DFT results

a-SiO2 with 4.1 OH/nm², reaction O-H* + O-VOCl2* → (O)2VOCl* + HCl (later ligand exchange; following O-H* + VOCl3 → O-VOCl2* + HCl; the grafted V is bonded to one O of the surface), 1.45 nm² cell by r2SCAN+rVV10 (remark: one patch of a glass that a learned potential made) -> Bader charge of the reacting V atom at the transition state 2.20 e, Bader charge of the reacting Cl atom at the transition state -0.55 e